Simulation summary

Q: What does DFT-PBEsol give for Hf_Ca (site 1 of 3) in monoclinic Ca6Si2O (space group #14) (site fraction 1/24) (remark: doubtful)?
A: The substitution energy is 1.64 eV.